(10-14) facet of CoCl2, reaction Co(en)* + 2 Cl* → Co vacancy + CoCl2(en)(g) (en = ethylenediamine) at a top Co atom (originally bonded to 5 Cl), 1.49 nm² supercell by rev-vdW-DF2//r²SCAN+rVV10 (remark: not checked against measurements) → energy change on desorption of the etch product 1.93 eV
α-cristobalite SiO2 (101) with silanol number α_OH = 4.9 nm⁻² (single silanols), O atom (in ClH3MoO3; bonded to H and Mo; accepting an H bond from O; one of 2 alike) of the adsorbed product of the step O-MoCl2(OH)2* + H2O → O-MoCl(OH)3* + HCl (earlier: MoCl5 binds at O-H and loses Cl as HCl, then H2O replaces the grafted group's Cl with OH, releasing HCl (twice)), coverage = 0.61/nm2 by PBEsol ΔSCF on r²SCAN+rVV10 geometries (remark: not checked against measurements; the product may have lower forms) → O 1s CLS relative to O coordinated to 2 H in an isolated H2O molecule -2.53 eV
the reaction Ru(acac)* → Ru(CH3C(O)CHC(CH2)O)* + H* on Ru(0001), acac: acetylacetonate by harmonic transition-state theory on optB88-vdW//rev-vdW-DF2 (remark: the same calculation in rev-vdW-DF2 missed its lab check on barriers) → base-10 logarithm of the forward reaction rate constant in s⁻¹ at 200 °C 8.6, base-10 logarithm of the forward reaction rate constant in s⁻¹ at 300 °C 9.2, base-10 logarithm of the forward reaction rate constant in s⁻¹ at 400 °C 9.5, common logarithm of the rate constant of the back reaction in s⁻¹ per site, at 300 °C and unit coverages 4.2
TiO2 in the rutile structure with In on 4 of the Ti sites and vacancies on 2 of the O sites in 8 formula units, lowest arrangement found, stress-free, space group Imma by HSE06 on r²SCAN+rVV10 geometries (remark: not checked against measurements; the rutile cell is probably only metastable) → computed electronic band gap 4.48 eV
coherently strained Fe on V(100), 3 atomic layers by r²SCAN+rVV10 (remark: the program warned about an electronic state; the slab's magnetism may be an artefact) → electronic work function (EWF) 3.92 eV, d_min between first-ML atoms and substrate V 2.51 Å, average Bader charge of the first-layer atoms -0.41 e, absolute Hirshfeld spin moment per atom of the top layer 3.22 μB, surface-layer d-band centre with respect to the Fermi level -1.41 eV
H-covered Si(100)-p(2×1) with all dimers doubly occupied (one H per dimer Si), O atom (in ClMoO2; bonded to Mo; one of 2 alike) of the adsorbed product of the step Si-H* + MoO2Cl2 → Si-MoO2Cl* + HCl, coverage = 0.85/nm2 by r²SCAN on r²SCAN+rVV10 geometries (remark: the product may have lower forms; less sure, as electrons probably drifted into a level that the hole pulls down) → final-state Bader charge of O, including the core-hole charge -0.58 e, adsorbate's uptake of Bader electrons in response to core ionisation (overstates the charge transfer) 0.61
one Au atom on suspended single-layer 1H-MoSe2 containing one Mo vacancy, at the saddle point for penetration through the sheet by r²SCAN+rVV10 → sheet deformation energy 0.53 eV
gas-phase reaction Ru(C6H6) + Si(OH)(NH2)3 → RuH(OSi(NH2)3)(C6H6), second reactant: a molecular model of a silanol on nitride; surface modeled: silicon nitride by PW6B95-D3(BJ)//ωB97X-D3(BJ) (ωB97X-V for some structures) (remark: not checked against measurements; another of the model's groups binds in the highest saddle, which may lie too low) → H(TS) − H(separated reactants) at 298 K on the singlet (S = 0) surface -72.1 kJ mol⁻¹